r²SCAN run on Na2AuSn3 (P6_3/mmc) finished: Au 5d orbital occupancy per atom = 9.7, band center ε_5d − EF of occupied Au states = -4.81 eV, Sn 5s orbital occupancy per atom = 1.5, band center ε_5s − EF of occupied Sn states = -7.70 eV, Sn 5p orbital occupancy per atom = 2.9, band center ε_5p − EF of occupied Sn states = -3.01 eV
r²SCAN run on Mg3IrPt2In3 (P-62m) finished: In 5p orbital occupancy per atom = 2.5, band center ε_5p − EF of occupied In states = -3.44 eV
r²SCAN run on Mg2MnRh3 (Cmmm) finished: Mn 3d orbital occupancy per atom = 5.5, band center ε_3d − EF of occupied Mn states = -2.63 eV, Rh 4d orbital occupancy per atom = 8.7, band center ε_4d − EF of occupied Rh states = -2.11 eV
r2SCAN+rVV10 run on Gd3Au3Bi4 (I-43d) finished: Gd 5d orbital occupancy per atom = 2.1, Gd 5d-band center vs. VBM (occupied states) = -2.46 eV, Gd 4f orbital occupancy per atom = 7.1, Gd 4f-band center vs. VBM (occupied states) = -5.75 eV, Au 5d orbital occupancy per atom = 9.6, Au 5d-band center vs. VBM (occupied states) = -5.06 eV
r²SCAN run on AgInCr4S8 (F-43m) finished: Ag 4d orbital occupancy per atom = 9.7, Ag 4d-band center vs. VBM (occupied states) = -3.18 eV, In 5s orbital occupancy per atom = 1.0, In 5s-band center vs. VBM (occupied states) = -6.92 eV, In 5p orbital occupancy per atom = 1.5, Cr 3d orbital occupancy per atom = 4.7
r²SCAN run on Ta2WGe6 (C222) finished: Ge 4p orbital occupancy per atom = 2.7, band center ε_4p − EF of occupied Ge states = -4.72 eV
r²SCAN run on Zr3FeGe3 (C2/m) finished: Zr 4d orbital occupancy per atom = 3.2, band center ε_4d − EF of occupied Zr states = -2.22 eV, Fe 3d orbital occupancy per atom = 6.8, band center ε_3d − EF of occupied Fe states = -2.48 eV, Ge 4s orbital occupancy per atom = 1.3, band center ε_4s − EF of occupied Ge states = -9.47 eV
r²SCAN run on NaHfO(PO4) (C2/c) finished: Hf 5d orbital occupancy per atom = 1.7, Hf 5d-band center vs. VBM (occupied states) = -3.35 eV, P 3p orbital occupancy per atom = 1.0, P 3p-band center vs. VBM (occupied states) = -5.60 eV, O 2p orbital occupancy per atom = 5.0, O 2p-band center vs. VBM (occupied states) = -2.80 eV
r2SCAN+rVV10 run on YbCd(OH)2Br2 (P3m1) finished: O 2p orbital occupancy per atom = 5.0, band center ε_2p − EF of occupied O states = -6.75 eV, H 1s orbital occupancy per atom = 0.3, band center ε_1s − EF of occupied H states = -9.18 eV, Br 4p orbital occupancy per atom = 5.5, band center ε_4p − EF of occupied Br states = -5.05 eV
r²SCAN run on La3Pt2Cu2Si4 (Immm) finished: La 5d orbital occupancy per atom = 2.2, band center ε_5d − EF of occupied La states = -2.40 eV, La 4f orbital occupancy per atom = 0.2, band center ε_4f − EF of occupied La states = -2.03 eV, Pt 5d orbital occupancy per atom = 8.9, band center ε_5d − EF of occupied Pt states = -4.12 eV
r2SCAN+rVV10 run on RbAsCl6 (F-43m) finished: Rb 4p orbital occupancy per atom = 6.0, Rb 4p-band center vs. VBM (occupied states) = -8.49 eV, As 4s orbital occupancy per atom = 1.4, As 4s-band center vs. VBM (occupied states) = -12.29 eV, As 4p orbital occupancy per atom = 2.4, Cl 3p orbital occupancy per atom = 5.4
r2SCAN+rVV10 run on CeSe2Br2 (C2/m) finished: Ce 5d orbital occupancy per atom = 2.1, Ce 4f orbital occupancy per atom = 1.0, Ce 4f-band center vs. VBM (occupied states) = -0.98 eV, Se 4p orbital occupancy per atom = 4.1, Se 4p-band center vs. VBM (occupied states) = -2.35 eV, Br 4p orbital occupancy per atom = 5.2
r²SCAN run on MnNiGa2 (P4/mmm) finished: Mn 3d orbital occupancy per atom = 5.8, band center ε_3d − EF of occupied Mn states = -2.51 eV, Ni 3d orbital occupancy per atom = 8.9, band center ε_3d − EF of occupied Ni states = -2.19 eV, Ga 4s orbital occupancy per atom = 1.1, band center ε_4s − EF of occupied Ga states = -7.62 eV
r²SCAN run on PrRhIn (P-62m) finished: In 5p orbital occupancy per atom = 1.9, band center ε_5p − EF of occupied In states = -2.35 eV
r²SCAN run on KHgZnF6 (P-31c) finished: F 2p orbital occupancy per atom = 5.7, band center ε_2p − EF of occupied F states = -2.54 eV
r2SCAN+U run on K2RhNp3O12 (P1) finished: Np 5f orbital occupancy per atom = 3.6, Np 5f-band center vs. VBM (occupied states) = -2.05 eV, O 2p orbital occupancy per atom = 4.5, O 2p-band center vs. VBM (occupied states) = -2.96 eV